{"compound": "Hf2NbC3", "space_group": "I4/mmm", "system": "(001) surface, 6.8 Å film", "method": "DFT-PBEsol", "electron work function [eV]": 3.58}
{"compound": "germanous oxide (GeO)", "space_group": "Pca2₁", "method": "HSEsol", "calculated band gap [eV]": 2.64}
{"compound": "Ag₆GeSO₈", "space_group": "I4₁/amd", "method": "DFT-r2SCAN", "E_form [eV per atom]": -0.89}
{"compound": "CrZnSF₅", "space_group": "P1", "system": "neutral vacancy on the fluorine sublattice (V_F) (site 8 of 10), 32-atom cell", "method": "DFT-r2SCAN", "remark": "doubtful: a label or description may not fit the structure that was computed", "calculated largest spacing between adjacent energy levels near the Fermi level [eV]": 0.908, "calculated ε(lowest unoccupied) − ε(highest occupied) [eV]": 0.908}
{"compound": "Co₃Pd(100) surface", "space_group": "I4/mmm", "system": "7.2 Å film", "method": "HISS", "remark": "doubtful: the run may have ended in a false, metastable or unconverged electronic or spin state", "magnetization M [μB per atom]": 1.53}
{"compound": "Ir₃Cu", "space_group": "P4/mmm", "method": "r2SCAN+SOC", "near-Fermi-level density of states (DOS, window half-width ≈ 0.4 eV) [states/eV per atom]": 0.769}
{"compound": "rock-salt cadmium monoxide(001) surface", "system": "16.5 Å film", "method": "DFT-PBEsol", "near-Fermi-level density of states (DOS, window half-width ≈ 0.2 eV) [states/eV per atom]": 0.224}
{"compound": "LaYBiTe", "space_group": "R3m", "method": "SCAN+rVV10", "remark": "doubtful: it includes the strain energy of another functional's geometry", "E_form [eV per atom]": -1.42}